Ni(acac)2 adsorbed on Ni(111), acac: acetylacetonate
functional: detailed balance with unit sticking on rev-vdW-DF2
remark: this method missed its lab check on binding energies
log10 of the desorption rate constant in s⁻¹ (200 °C): -2.7
log10 of the desorption rate constant in s⁻¹ (300 °C): 1.5
log10 of the desorption rate constant in s⁻¹ (400 °C): 4.3

reactant complex of the gas-phase reaction Al(CH3CH(CH3)O)(CH3)2 + Si(O)(OSiH3)3 → Al(CH3CH(CH3)O)(CH2)(CH3) + Si(OH)(OSiH3)3, doublet; second reactant: a molecular model of a non-bridging oxygen, which is an Si-O radical; surface modeled: silica
functional: PW6B95-D3(BJ)//ωB97X-D3(BJ)
remark: not checked against measurements
enthalpy at 298 K relative to the separated reactants: -288.1 kJ/mol